Simulation summary

When the reaction cyclo[C(CHCH2)CHCHCHCHCH]* + O* → cyclo[C(CHCH)CHCHCHCHCH]* + OH* on Mo(321) is calculated with optB88-vdW//rev-vdW-DF2 (remark: not checked against measurements), the reaction energy relative to isolated adsorbed species, without coadsorbate interactions is 0.59 eV. We ran ωB97M-V/C-PCM//B3LYP-D4 on Si cluster model Si(SiH3)F2-SiH3 undergoing Si-Si oxidation by aqueous peroxyacetic acid (microsolvated by 3 additional H2O, c(etchant) = 1 mol/L, oxidation in multiple steps) (remark: this method missed its lab check) and found that its G(reactant complex) − G(separated reactants) at 25 °C is 27.8 kJ/mol, its G_rel of the Si–O bond-forming, H-transfer transition state TS1 (25 °C, zero at separated reactants) is 44.8 kJ/mol, its ΔG(INT) vs. separated reactants (adduct, 25 °C) is 45.1 kJ/mol, its TS2 free energy at 25 °C referenced to infinitely separated reactants (Si-O bond making, Si-Si and O-O bond breaking) is 72.2 kJ/mol and its ΔG_PC relative to isolated reactants (T = 25 °C) is -529.6 kJ/mol. When the gas-phase reaction SiH2I2 + HF → SiHFI2 + H2 is calculated with transition-state theory on ωB97M(2)//PBE0-D3(BJ) (remark: not checked against measurements; the barrier from the reactants' complex may be much higher), the log10 of the effective first-order rate constant in s⁻¹ for 100 Pa of coreactant at 200 °C is -11.8, the log10 of the effective first-order rate constant in s⁻¹ for 100 Pa of coreactant at 300 °C is -9.1 and the log10 of the effective first-order rate constant in s⁻¹ for 100 Pa of coreactant at 400 °C is -7.3. When gas-phase Mn(O2CH)⁺ production via e⁻ + Mn(O2CH)2 → Mn(O2CH)⁺ + O2CH + 2e⁻ is calculated with r2SCAN-D4//ωB97X-D3(BJ) (remark: not checked against measurements), the thermodynamic threshold (T = 0 K) is 11.98 eV. We ran DFT-r2SCAN on SiO2 (silica) (No. 152) (α-quartz phase, sheared on the (10-11) plane in the [-12-10] direction, remaining stresses relaxed to zero) (remark: the indices depend on the axes' setting, which may be turned 180° about c from the usual one) and found that its ε_⊥ (normal to the slip plane) at shear strain γ = 36.4% is -0.9 %, its ε_⊥ (normal to the slip plane) at shear strain γ = 38.5% is -0.9 % and its ε_⊥ (normal to the slip plane) at shear strain γ = 42% is -2.0 %. We ran r2SCAN+rVV10 on the etch step F2(g) → F (on the site's neighbour Ge and a further Ge) + F (on the site's own Ge), with the surface's Ge-Ge parted (the first reaction of F2 near the Ge-Ge back bond of (*Ge)3GeF) on H-Ge(111) surface with each top Ge atom singly terminated (1.25 nm² slab model) (remark: its k-points omit Γ, so the gap may be too wide) and found that its vacuum-aligned HOMO level of the starting slab is -4.99 eV and its slab conduction band minimum (CBM) including surface states, relative to vacuum, before reaction is -3.51 eV. When TiN (titanium nitride) (No. 225) (stretched along [110], otherwise unconstrained) is calculated with DFT-r2SCAN, the separation of the titanium–nitrogen neighbours most extended by the load at 0% applied tensile strain is 2.116 Å, the separation of the titanium–nitrogen neighbours most extended by the load at 1% applied tensile strain is 2.123 Å, the separation of the titanium–nitrogen neighbours most extended by the load at 2.5% applied tensile strain is 2.135 Å, the separation of the titanium–nitrogen neighbours most extended by the load at 5% applied tensile strain is 2.155 Å, the separation of the titanium–nitrogen neighbours most extended by the load at 7.5% applied tensile strain is 2.177 Å and the separation of the titanium–nitrogen neighbours most extended by the load at 10% applied tensile strain is 2.200 Å. We ran DFT-r2SCAN on an Ir_Al center in AlN (aluminum nitride) (lowest-energy configuration for each charge state) (remark: not checked against measurements) and found that its charge-state +2 relaxation volume, Fermi level pinned to the valence band edge is 5.0 Å3, its relaxation volume for q = +2, E_F at the CBM is 18.5 Å3, its strain derivative of the defect formation energy, dE_f/dε, for biaxial tension in the (001) plane, q = +2, E_F at the VBM is 41 meV/% and its strain derivative of the defect formation energy under uniaxial tension along [100], charge state +2, Fermi level at the VBM is 15 meV/%. When Ga (single atom) / free-standing 1L h-BN with one V_N is calculated with rev-vdW-DF2 on r2SCAN+rVV10 geometries (remark: the same calculation in r2SCAN+rVV10 missed its lab check), the adsorption energy at the most stable site, relative to the isolated atom (positive = bound) is 1.97 eV, the transition-state energy for penetration relative to the free atom is 1.53 eV, the most favourable site energy, adatom on the perfect sheet taken as zero is -1.66 eV and the energy relative to an adatom on the pristine sheet at the transition state for passing through is 1.84 eV. When the reaction CH3NCNCH3* → CH3NCNCH2* + H* on Si-terminated CoSi2(111) is calculated with harmonic transition-state theory on optB88-vdW//rev-vdW-DF2 (remark: the same calculation in rev-vdW-DF2 missed its lab check on barriers), the log10 of the rate constant of the forward reaction in s⁻¹ at 200 °C is -2.8, the log10 of the rate constant of the forward reaction in s⁻¹ at 300 °C is -0.1, the log10 of the rate constant of the forward reaction in s⁻¹ at 400 °C is 1.9, the log10 of the site-normalized backward rate constant in s⁻¹ at unit coverages, 300 °C is 6.8 and the log₁₀ of the surface reaction probability per collision from the gas phase at 300 °C is 0.0. When the reaction Y-O + H2O → Y-OH + H-O of one molecule with one Y-O bond in a-Y2Si2O7 (attack at the Y of one YO7 unit, on a typical 2.31 Å bond whose leaving O is linked to 1 Si and 2 Y at 87° and 127° to it) is calculated with r2SCAN on r2SCAN+rVV10 geometries (remark: not checked against measurements; a learned potential made the glass; other bonds change too; the search is unsure in glasses with a metal), the initial-state energy (molecule next to the bond) referenced to the free gas and the bare glass is 0.03 eV. We ran HSE06 on r2SCAN geometries on an O atom (bonded to 2 In, 1 Ga and 1 Zn; 3.26 Å from the defect) at an O vacancy (charge 0; the missing O was bonded to 1 Ga and 3 Zn; nearest metals Zn at 1.7 Å, Zn at 1.8 Å, Ga at 1.8 Å, Zn at 2.6 Å and In at 3.4 Å) in amorphous InGaZnO4 (remark: such values missed their lab check; a learned potential made the glass; the sign means little, as η is near 1) and found that its ¹⁷O quadrupole coupling constant (C_Q) is -1.12 MHz. We ran B3LYP-D4/C-PCM on the first transition state in the aqueous cleavage of the Ge-Te bond of GeH2(OH)-TeGeH3 (a cluster model of GeTe) by acid hydrolysis with H3O⁺ (3 further explicit waters, etchant at 1 mol/L, direct path with no adduct; at this point: 3 H transfers) and found that its Ge–Te distance to the leaving group is 2.643 Å and its magnitude of the imaginary vibrational frequency is 304 1/cm. We ran ωB97M-V//ωB97X-D3(BJ) on the polar dissociation of an isolated Bi(SiH3)3 molecule to Bi(SiH3)2⁺ and SiH3⁻ by electron impact (remark: not checked against measurements) and found that its thermodynamic threshold (T = 0 K) is 8.32 eV. When an In atom (bonded to 5 O at 2.11 to 2.19 Å) in amorphous indium-zinc oxide (2:1 In:Zn) (defect-free, melt-quenched sample 2) is calculated with HSE06 on r2SCAN geometries (remark: such values missed their lab check, which had only other elements; a learned potential made the glass; the sign means little, as η is near 1), the ¹¹⁵In quadrupolar coupling constant C_Q is 53 MHz. When AlF2I on Al/Ir-terminated IrAl(110) is calculated with r2SCAN+rVV10//rev-vdW-DF2 (remark: the same calculation in rev-vdW-DF2 missed its lab check; a pose with a barely broken bond is lower; some starts fell apart, so it may be short-lived), the adsorption energy E_ads (negative = bound) is -2.95 eV and the formation energy taking Al(s), HF(g), HI(g) and H2(g) as the reference states is -6.42 eV.